Simulation summary

LiZrIrSi [F-43m] was studied in PBEsol, where its hole mass (harmonic mean over directions) equals 0.663 m_e, its shear modulus (Hill average) equals 79.70 GPa, its Young's modulus (Hill average) equals 207.2 GPa, its elastic constant C11 equals 245.6 GPa and its elastic constant C12 equals 135.5 GPa.

C₆H₈O₄ [P1, #1] (pressure: 4 GPa) was studied in rVV10 (remark: doubtful), where its hole mass (harmonic mean over directions) equals 4.157 m_e.

Within r²SCAN+D3(BJ), C₇H₃F₂N [P2₁/m, #11] (pressure: 1 GPa) (remark: doubtful) is found to have a hole mass (harmonic mean over directions) of 2.709 m_e.

ordered LaSbO₂I₁.₅Br₀.₅ [I4mm, #107] was studied in optB88-vdW, where its hole mass (harmonic mean over directions) equals 1.286 m_e.